Simulation summary

* ordered Hf0.5Zr0.5IrCoIn [No. 115]: PBEsol magnetic moment per atom 0.25 Bohr magnetons per atom